DFT results

the reaction Pt(CH3)2(cod)* → Pt(CH3)(cod)* + CH3* on Si-terminated PtSi(011) (axes b < a < c) (cod: 1,5-cyclooctadiene) was studied in rev-vdW-DF2 (remark: it probably has a faster way to split; DFT didn't follow the whole path), where its breaking Pt-C bond distance at the TS equals 2.29 Å, its imaginary frequency of the transition state (magnitude, rigid slab) equals 56 cm⁻¹, its transition-state net Bader charge of the adsorbate equals -1.06 e and its ZPVE correction to the forward barrier height equals -0.01 eV.
the reaction Pt(MeCp)(CH2)(CH3)2* → Pt(MeCp)(CH3)2* + CH2* on Pt(111) was studied in rev-vdW-DF2, where its breaking Pt-C bond distance at the TS equals 2.21 Å, its imaginary frequency of the transition state (magnitude, rigid slab) equals 62 cm⁻¹, its transition-state net Bader charge of the adsorbate equals 0.24 e and its ZPVE correction to the forward barrier height equals -0.02 eV.